PBEsol run on ordered PbSnTe₀.₅Se₁.₅ (I4/mmm) finished: mass density = 7.323 g/cm^3, average nearest-neighbor distance = 3.020 Å, lattice parameter a = 6.141 Å, unit-cell parameter c = 12.22 Å, average bond length from Te to its 6 closest atoms = 3.099 Å, average bond length from Se to its 6 closest atoms = 3.055 Å
PBE run on Rb₄MoSe₂S₂ (Cmm2) finished: mass density = 3.340 g/cm^3, average nearest-neighbor distance = 2.843 Å, lattice parameter a = 9.680 Å, b-axis length = 9.824 Å, unit-cell parameter c = 6.900 Å, average distance between each S atom and its closest neighbour = 2.300 Å
PBE run on Y₃InGa₃AlN₈ (Pm) finished: mass density = 5.213 g/cm^3, average nearest-neighbor distance = 2.029 Å, lattice parameter a = 6.030 Å, b-axis length = 3.479 Å, unit-cell parameter c = 11.08 Å, lattice parameter β (conventional cell) = 90.22 deg
r2SCAN run on Ta₃WMo₂ (Amm2) finished: mass density = 15.14 g/cm^3, average nearest-neighbor distance = 2.728 Å, lattice parameter a = 3.208 Å, b-axis length = 4.644 Å, unit-cell parameter c = 13.53 Å, average bond length from W to its 8 closest atoms = 2.789 Å
r2SCAN run on L10 PdAu finished: mass density = 15.59 g/cm^3, average nearest-neighbor distance = 2.831 Å, average bond length from Au to its 12 closest atoms = 2.838 Å, average bond length from Pd to its 12 closest atoms = 2.838 Å
PBE run on ordered Hf₀.₂₅Ti₀.₇₅O₂ (P4̄m2) finished: mass density = 5.970 g/cm^3, average nearest-neighbor distance = 1.940 Å, lattice parameter a = 3.449 Å, average bond length from Ti to its 4 closest atoms = 1.925 Å
r2SCAN run on La4Zr2SiO12 (R-3) finished: mass density = 6.596 g/cm^3, average nearest-neighbor distance = 2.037 Å, lattice parameter a = 5.655 Å, unit-cell parameter c = 26.12 Å, average bond length from Zr to its 6 closest atoms = 2.109 Å, average bond length from Si to its 6 closest atoms = 1.832 Å
PBE run on Cs₄SnPb₃I₁₂ (I4/m) finished: mass density = 4.610 g/cm^3, average nearest-neighbor distance = 3.363 Å, lattice parameter a = 12.46 Å, unit-cell parameter c = 12.96 Å, average bond length from Sn to its 6 closest atoms = 3.193 Å, average bond length from Pb to its 6 closest atoms = 3.237 Å
r2SCAN run on ordered Cd₁.₅Hg₁.₅Zn₂BeS₆ (Cm) finished: mass density = 5.157 g/cm^3, average nearest-neighbor distance = 2.327 Å, lattice parameter a = 6.747 Å, b-axis length = 11.68 Å, unit-cell parameter c = 13.10 Å, lattice parameter β (conventional cell) = 90.12 deg
PBEsol run on ordered AlAs₀.₁₂₅P₀.₃₇₅Sb₀.₅ (I4̄m2) finished: mass density = 3.628 g/cm^3, average nearest-neighbor distance = 2.476 Å, lattice parameter a = 8.252 Å, unit-cell parameter c = 11.71 Å, average bond length from As to its 4 closest atoms = 2.488 Å, average bond length from P to its 4 closest atoms = 2.429 Å
PBE+D3(BJ) run on ordered In₀.₇₅Ga₀.₂₅Se₀.₅Te₀.₂₅S₀.₂₅ (P31m) finished: mass density = 5.197 g/cm^3, average nearest-neighbor distance = 2.597 Å, lattice parameter a = 6.902 Å, unit-cell parameter c = 17.00 Å, average bond length from S to its 3 closest atoms = 2.534 Å, average bond length from Te to its 3 closest atoms = 2.816 Å
r2SCAN run on In₃NAsSb (Cm) finished: mass density = 6.054 g/cm^3, average nearest-neighbor distance = 2.397 Å, lattice parameter a = 18.05 Å, b-axis length = 4.097 Å, unit-cell parameter c = 8.439 Å, lattice parameter β (conventional cell) = 102.6 deg